Relaxed structures from a DFT study of Ti(N(CH3)2)2Cl2 adsorbed on Al-terminated γ-TiAl(110) precovered with 7.3 CH3 per nm²

They can include metastable forms and reference structures, such as a clean host or a free molecule. Learned potentials proposed many of the starting structures, and made any amorphous part.

A slab (Al48C14Cl2H42N2Ti37), relaxed in rev-vdW-DF2 with the first 48 atoms held:
145
Lattice="12.1905 0 0 -4.0635 11.2331 0 0 0 30" pbc="T T F"
Al 0 1.404 6
Al 4.064 1.404 6
Al 8.127 1.404 6
Al 0 4.212 6
Al 4.064 4.212 6
Al 8.127 4.212 6
Al 0 7.021 6
Al 4.064 7.021 6
Al 8.127 7.021 6
Al 0 9.829 6
Al 4.064 9.829 6
Al 8.127 9.829 6
Ti 2.032 0 7.404
Ti 6.095 0 7.404
Ti 10.159 0 7.404
Ti 2.032 2.808 7.404
Ti 6.095 2.808 7.404
Ti 10.159 2.808 7.404
Ti -2.032 5.617 7.404
Ti 2.032 5.617 7.404
Ti 6.095 5.617 7.404
Ti -2.032 8.425 7.404
Ti 2.032 8.425 7.404
Ti 6.095 8.425 7.404
Al 0 1.404 8.808
Al 4.064 1.404 8.808
Al 8.127 1.404 8.808
Al 0 4.212 8.808
Al 4.064 4.212 8.808
Al 8.127 4.212 8.808
Al 0 7.021 8.808
Al 4.064 7.021 8.808
Al 8.127 7.021 8.808
Al 0 9.829 8.808
Al 4.064 9.829 8.808
Al 8.127 9.829 8.808
Ti 2.032 0 10.212
Ti 6.095 0 10.212
Ti 10.159 0 10.212
Ti 2.032 2.808 10.212
Ti 6.095 2.808 10.212
Ti 10.159 2.808 10.212
Ti -2.032 5.617 10.212
Ti 2.032 5.617 10.212
Ti 6.095 5.617 10.212
Ti -2.032 8.425 10.212
Ti 2.032 8.425 10.212
Ti 6.095 8.425 10.212
Al 4.077 1.402 11.629
Al 8.132 1.401 11.561
Al -0.007 4.211 11.608
Al 8.147 4.237 11.586
Al 4.058 6.957 11.591
Al 8.133 7.066 11.606
Al 4.065 9.792 11.58
Al 8.127 9.865 11.591
Al -0.011 1.415 11.673
Al 4.065 4.184 11.7
Al -0.001 7.036 11.668
Al 0.005 9.841 11.701
Ti 6.059 8.397 12.913
Ti 10.065 0.02 12.979
Ti 6.216 2.782 12.989
Ti 10.079 2.817 12.979
Ti 6.17 5.603 12.986
Ti 10.109 5.717 12.987
Ti 2.091 8.346 13.021
Ti 2.153 11.208 12.98
Ti 2.011 0.049 13.089
Ti 2.004 2.782 13.104
Ti 1.991 5.558 13.097
Ti -2.092 8.507 13.073
Al 4.258 1.392 14.283
Al -0.243 4.2 14.286
Al 4.158 6.914 14.261
Al 7.886 9.899 14.265
Al 8.136 4.253 14.619
Al -0.059 7.05 14.576
Al 7.995 7.082 14.567
Al 4.1 9.725 14.61
Al 8.181 1.376 14.669
Al 11.627 1.417 14.753
C 1.705 4.167 15.027
Al 5.037 4.19 14.994
H -1.698 8.944 15.008
C -2.361 9.883 14.995
Al 1.012 9.884 15.013
H -1.678 10.802 15.035
H 2.364 3.233 15.069
H 2.391 5.079 15.066
H -2.705 9.869 16.047
H 1.337 4.175 16.073
C 8.723 4.408 16.541
C 7.923 7.583 16.523
C 7.818 1.325 16.648
C -0.121 6.754 16.572
C 4.473 9.369 16.556
C -0.024 1.417 16.687
H 9.35 5.303 16.662
H 4.957 8.386 16.685
H 7.47 8.577 16.689
H 1.07 1.428 16.818
H 9.337 3.531 16.793
H -0.562 5.774 16.823
H 7.247 0.422 16.903
H 7.218 2.197 16.946
C 4.506 4.069 16.903
C 0.596 10.053 16.949
H 5.17 10.134 16.935
H 0.889 6.799 17.009
H 8.92 7.575 16.992
H 3.922 3.161 17.125
H 7.29 6.86 17.061
H -0.74 7.515 17.073
H 11.777 0.517 17.195
H 8.744 1.326 17.248
H -0.439 2.294 17.213
H 3.567 9.375 17.182
H -0.477 9.975 17.182
H 7.893 4.474 17.263
H 3.937 4.942 17.259
H 0.948 11.035 17.306
H 5.431 4.018 17.502
H 1.118 9.27 17.522
H 6.68 10.226 18.83
Cl 2.841 7.004 19.051
H 4.267 10.793 19.218
Cl 6.375 5.931 19.735
H 7.374 8.815 19.68
C 6.666 9.649 19.774
N 5.328 9.156 20.048
Ti 4.742 7.391 20.216
C 4.321 10.204 20.151
H 3.325 9.772 20.335
H 7.009 10.32 20.583
H 4.558 10.893 20.984
H 3.803 5.216 21.491
N 4.305 7.2 22.031
C 3.81 5.875 22.374
H 2.775 5.926 22.76
H 4.728 9.09 22.839
H 4.45 5.4 23.14
C 4.34 8.113 23.152
H 3.331 8.255 23.583
H 4.992 7.722 23.957

A slab (Al48C14Cl2H42N2Ti37), relaxed in rev-vdW-DF2 with the first 48 atoms held:
145
Lattice="12.1905 0 0 -4.0635 11.2331 0 0 0 30" pbc="T T F"
Al 0 1.404 6
Al 4.064 1.404 6
Al 8.127 1.404 6
Al 0 4.212 6
Al 4.064 4.212 6
Al 8.127 4.212 6
Al 0 7.021 6
Al 4.064 7.021 6
Al 8.127 7.021 6
Al 0 9.829 6
Al 4.064 9.829 6
Al 8.127 9.829 6
Ti 2.032 0 7.404
Ti 6.095 0 7.404
Ti 10.159 0 7.404
Ti 2.032 2.808 7.404
Ti 6.095 2.808 7.404
Ti 10.159 2.808 7.404
Ti -2.032 5.617 7.404
Ti 2.032 5.617 7.404
Ti 6.095 5.617 7.404
Ti -2.032 8.425 7.404
Ti 2.032 8.425 7.404
Ti 6.095 8.425 7.404
Al 0 1.404 8.808
Al 4.064 1.404 8.808
Al 8.127 1.404 8.808
Al 0 4.212 8.808
Al 4.064 4.212 8.808
Al 8.127 4.212 8.808
Al 0 7.021 8.808
Al 4.064 7.021 8.808
Al 8.127 7.021 8.808
Al 0 9.829 8.808
Al 4.064 9.829 8.808
Al 8.127 9.829 8.808
Ti 2.032 0 10.212
Ti 6.095 0 10.212
Ti 10.159 0 10.212
Ti 2.032 2.808 10.212
Ti 6.095 2.808 10.212
Ti 10.159 2.808 10.212
Ti -2.032 5.617 10.212
Ti 2.032 5.617 10.212
Ti 6.095 5.617 10.212
Ti -2.032 8.425 10.212
Ti 2.032 8.425 10.212
Ti 6.095 8.425 10.212
Al 0.003 1.414 11.55
Al 4.055 7.013 11.534
Al 4.059 1.426 11.643
Al 8.116 1.397 11.639
Al -0.01 4.201 11.641
Al 4.066 4.226 11.639
Al 8.143 4.222 11.613
Al 0.005 9.825 11.617
Al 4.045 9.802 11.622
Al 8.141 9.857 11.633
Al -0.015 6.974 11.653
Al 8.164 7.02 11.667
Ti 6.113 8.455 12.949
Ti 6.117 2.839 13.005
Ti 6.138 5.627 12.986
Ti 2 8.363 13.043
Ti -2.03 8.513 12.977
Ti 2.004 11.188 12.959
Ti 6.051 11.198 12.974
Ti 2.088 0.043 13.066
Ti 2.057 2.83 13.116
Ti 10.108 2.792 13.058
Ti 2.036 5.56 13.088
Ti 10.122 5.512 13.22
Al -0.054 1.363 14.102
Al 4.13 7.015 14.083
Al 8.051 4.157 14.441
Al -0.368 7.053 14.437
Al -0.003 4.074 14.529
Al 3.966 9.807 14.493
Al 8.198 9.847 14.492
Al 4.225 4.244 14.586
Al 0.05 9.827 14.574
H 9.601 0.319 14.82
C 10.255 1.284 14.844
Al 4.553 1.463 14.759
H 6.695 6.165 14.832
C 6.013 7.097 14.813
H 6.615 8.089 14.823
Al 7.343 1.366 14.891
H 9.591 2.219 14.906
Al 8.91 7.248 14.912
H 2.417 0.421 14.982
C 1.747 1.372 14.974
H 2.358 2.354 15.026
H 1.741 6.041 15.029
C 2.361 7.005 14.998
H 1.726 7.962 15.014
H 10.57 1.209 15.89
H 5.684 7.1 15.861
H 1.418 1.327 16.027
H 2.733 7.025 16.04
Ti -1.879 5.254 16.137
C 4.218 9.351 16.464
C 7.904 10.218 16.468
N -0.221 3.899 16.58
C 4.438 4.758 16.551
H 1.616 5.012 16.603
C 0.514 9.807 16.552
C 4.081 1.593 16.723
H 4.543 5.838 16.746
H 4.567 8.328 16.664
H 7.23 11.053 16.699
Cl -0.227 6.851 16.768
N 8.873 6.908 16.839
H 1.125 8.931 16.801
H 1.119 10.687 16.789
C 7.512 1.105 16.868
H 3.512 2.505 16.928
Cl 8.646 3.851 16.913
H 5.364 4.274 16.905
H 7.043 5.777 16.893
H 7.435 9.341 16.937
H 4.957 10.023 16.926
H 3.271 9.467 17.01
H -3.334 10.409 16.988
H 3.486 0.743 17.078
H 6.966 0.2 17.158
H 8.538 1.01 17.25
H 10.541 2.398 17.176
C 1.063 4.289 17.204
H 3.631 4.416 17.21
H -0.355 9.809 17.23
H 4.99 1.641 17.337
H 1.698 3.393 17.314
H -2.016 8.554 17.306
H 0.069 1.923 17.376
H 7.043 1.956 17.379
C -0.653 2.759 17.423
C 7.602 6.504 17.484
H 6.964 7.391 17.653
C -2.711 7.87 17.8
H 0.91 4.715 18.213
H 8.692 8.468 18.276
H -0.687 3.083 18.48
H 7.8 6.046 18.468
H -2.173 7.334 18.6

A slab (Al48C14Cl2H42N2Ti37), relaxed in rev-vdW-DF2 with the first 48 atoms held:
145
Lattice="12.1905 0 0 -4.0635 11.2331 0 0 0 30" pbc="T T F"
Al 0 1.404 6
Al 4.064 1.404 6
Al 8.127 1.404 6
Al 0 4.212 6
Al 4.064 4.212 6
Al 8.127 4.212 6
Al 0 7.021 6
Al 4.064 7.021 6
Al 8.127 7.021 6
Al 0 9.829 6
Al 4.064 9.829 6
Al 8.127 9.829 6
Ti 2.032 0 7.404
Ti 6.095 0 7.404
Ti 10.159 0 7.404
Ti 2.032 2.808 7.404
Ti 6.095 2.808 7.404
Ti 10.159 2.808 7.404
Ti -2.032 5.617 7.404
Ti 2.032 5.617 7.404
Ti 6.095 5.617 7.404
Ti -2.032 8.425 7.404
Ti 2.032 8.425 7.404
Ti 6.095 8.425 7.404
Al 0 1.404 8.808
Al 4.064 1.404 8.808
Al 8.127 1.404 8.808
Al 0 4.212 8.808
Al 4.064 4.212 8.808
Al 8.127 4.212 8.808
Al 0 7.021 8.808
Al 4.064 7.021 8.808
Al 8.127 7.021 8.808
Al 0 9.829 8.808
Al 4.064 9.829 8.808
Al 8.127 9.829 8.808
Ti 2.032 0 10.212
Ti 6.095 0 10.212
Ti 10.159 0 10.212
Ti 2.032 2.808 10.212
Ti 6.095 2.808 10.212
Ti 10.159 2.808 10.212
Ti -2.032 5.617 10.212
Ti 2.032 5.617 10.212
Ti 6.095 5.617 10.212
Ti -2.032 8.425 10.212
Ti 2.032 8.425 10.212
Ti 6.095 8.425 10.212
Al 4.058 1.362 11.605
Al 8.131 1.421 11.585
Al 0.018 4.216 11.577
Al 4.07 4.194 11.621
Al 8.137 4.228 11.592
Al 4.07 7.013 11.581
Al 8.133 7.04 11.623
Al 4.067 9.824 11.57
Al 8.112 9.874 11.649
Al 0.001 1.455 11.699
Al -0.022 7.001 11.716
Al -0.029 9.803 11.706
Ti 6.105 2.76 12.927
Ti 6.083 5.649 12.943
Ti 6.062 8.451 12.933
Ti 2.086 11.195 12.921
Ti 10.054 0.107 13.002
Ti 2.145 5.585 13.049
Ti 2.082 8.354 12.996
Ti 1.984 0.004 13.141
Ti 2.154 2.785 13.085
Ti -2.143 8.444 13.127
Ti 10.021 2.87 13.17
Ti 10.052 5.633 13.151
Al 0.025 4.23 14.12
Al 4.262 1.34 14.282
Al 7.848 4.221 14.277
Al 4.194 7.039 14.316
Al 4.077 9.801 14.283
Al 7.971 1.342 14.648
Al -0.106 1.49 14.585
Al 0.046 7.039 14.568
Al 7.894 7.023 14.599
Al 7.844 9.875 14.592
Al 4.92 4.197 14.903
H 2.519 3.266 15.038
C 1.883 4.219 14.981
H 2.562 5.145 14.991
H -1.589 8.87 14.989
C -2.248 9.82 14.984
Al 1.103 9.89 15.024
H -1.551 10.733 15.023
C 9.533 4.195 15.402
H 10.167 3.292 15.533
H 10.14 5.108 15.567
H 1.514 4.26 16.021
H -2.565 9.8 16.047
H 8.845 4.165 16.278
C 6.939 10.029 16.392
H 6.276 10.908 16.392
H 6.302 9.139 16.507
C 0.142 1.679 16.585
C 0.061 6.749 16.576
C 8.17 6.884 16.593
C 7.908 1.494 16.656
H 9.241 6.792 16.837
H 0.562 2.653 16.879
C 4.565 4.094 16.86
H -0.327 5.761 16.874
H 0.821 0.903 16.976
H 7.225 2.29 16.999
H 7.657 5.996 16.999
H 1.095 6.83 16.951
C 0.73 10.084 16.964
H 7.546 0.548 17.091
H 11.368 1.566 17.104
H 8.905 1.692 17.083
H -0.548 7.5 17.104
H 7.786 7.753 17.141
H 4.147 3.12 17.161
H 3.888 4.882 17.227
H -0.345 10.108 17.202
H 7.62 10.093 17.255
H 1.171 11.032 17.316
H 5.526 4.215 17.39
H 4.02 8.836 17.352
H 1.176 9.262 17.544
H 5.442 6.863 17.852
C 3.944 9.008 18.449
H 3.816 10.084 18.616
H 3.032 8.481 18.797
C 5.33 7.092 18.929
N 5.118 8.516 19.128
H 9.917 1.639 19.281
H 4.48 6.504 19.324
H 6.246 6.749 19.437
H 11.464 0.784 19.555
Cl 8.429 9.145 19.782
C 10.51 1.066 20.018
H 7.839 0.722 20.349
Ti 6.266 9.335 20.379
N 5.716 11.12 20.449
H 10.718 1.732 20.876
C 8.492 0.184 21.061
H 3.917 10.494 21.368
H 8.619 0.816 21.959
Cl 5.85 8.309 22.332

A slab (Al48C10H30Ti36), relaxed in rev-vdW-DF2 with the first 48 atoms held:
124
Lattice="12.1905 0 0 -4.0635 11.2331 0 0 0 30" pbc="T T F"
Al 0 1.404 6
Al 4.064 1.404 6
Al 8.127 1.404 6
Al 0 4.212 6
Al 4.064 4.212 6
Al 8.127 4.212 6
Al 0 7.021 6
Al 4.064 7.021 6
Al 8.127 7.021 6
Al 0 9.829 6
Al 4.064 9.829 6
Al 8.127 9.829 6
Ti 2.032 0 7.404
Ti 6.095 0 7.404
Ti 10.159 0 7.404
Ti 2.032 2.808 7.404
Ti 6.095 2.808 7.404
Ti 10.159 2.808 7.404
Ti -2.032 5.617 7.404
Ti 2.032 5.617 7.404
Ti 6.095 5.617 7.404
Ti -2.032 8.425 7.404
Ti 2.032 8.425 7.404
Ti 6.095 8.425 7.404
Al 0 1.404 8.808
Al 4.064 1.404 8.808
Al 8.127 1.404 8.808
Al 0 4.212 8.808
Al 4.064 4.212 8.808
Al 8.127 4.212 8.808
Al 0 7.021 8.808
Al 4.064 7.021 8.808
Al 8.127 7.021 8.808
Al 0 9.829 8.808
Al 4.064 9.829 8.808
Al 8.127 9.829 8.808
Ti 2.032 0 10.212
Ti 6.095 0 10.212
Ti 10.159 0 10.212
Ti 2.032 2.808 10.212
Ti 6.095 2.808 10.212
Ti 10.159 2.808 10.212
Ti -2.032 5.617 10.212
Ti 2.032 5.617 10.212
Ti 6.095 5.617 10.212
Ti -2.032 8.425 10.212
Ti 2.032 8.425 10.212
Ti 6.095 8.425 10.212
Al -0.044 1.431 11.598
Al 8.156 1.394 11.578
Al -0.013 4.235 11.592
Al 8.155 4.225 11.581
Al 4.073 6.96 11.601
Al 8.141 7.038 11.559
Al 4.09 9.802 11.575
Al 8.101 9.834 11.582
Al 4.066 4.16 11.729
Al -0.004 7.074 11.684
Al -0.003 9.861 11.741
Al 4.054 1.382 11.839
Ti 6.196 5.592 12.949
Ti 6.11 8.384 12.932
Ti 10.157 0.004 12.976
Ti 1.87 2.786 13.048
Ti 10.088 2.825 12.991
Ti 10.123 5.702 12.977
Ti 2.142 8.369 12.995
Ti 2.219 11.216 13.03
Ti 1.758 0.012 13.093
Ti 6.277 2.789 13.072
Ti 1.997 5.573 13.089
Ti -2.153 8.527 13.067
Al 8.108 7.027 14.245
Al -0.214 4.228 14.271
Al 4.191 6.96 14.277
Al 4.22 9.759 14.288
Al 0.033 7.074 14.537
Al -0.444 1.442 14.733
Al 8.206 4.266 14.68
Al 8.332 1.344 14.773
Al 4.764 1.4 14.814
Al 7.827 9.804 14.753
H -1.368 9.067 14.877
C -2.096 9.952 14.91
H -1.442 10.876 14.931
H 2.392 3.168 15.026
C 1.766 4.113 14.988
H 2.481 5.003 15.022
Al 5.285 4.246 15.107
Al 1.557 9.861 15.223
H 1.372 4.133 16.023
H -2.426 9.893 15.964
C -0.302 6.905 16.519
C 3.917 1.338 16.641
C -0.107 1.698 16.698
C 8.373 4.555 16.671
H -1.043 6.109 16.699
C 7.498 9.404 16.698
C 8.321 1.188 16.771
H 3.253 2.191 16.843
H 3.356 0.417 16.856
H 6.415 9.27 16.853
H 0.901 1.382 17.01
H -0.241 2.748 17.011
H 9.402 4.3 16.976
C 4.807 4.627 16.997
H 8.198 5.608 16.952
H -0.706 7.828 16.963
H 7.993 8.47 17.018
H 8.57 0.16 17.085
H 0.624 6.654 17.062
H 7.334 1.437 17.195
H 9.059 1.86 17.233
H 3.724 4.739 17.161
C 1.532 9.663 17.188
H 11.351 1.105 17.267
H 7.688 3.934 17.267
H 5.293 5.569 17.301
H 4.742 1.39 17.373
H 7.839 10.203 17.376
H 1.987 8.702 17.476
H 0.525 9.704 17.628
H 2.128 10.474 17.636
H 5.164 3.831 17.669
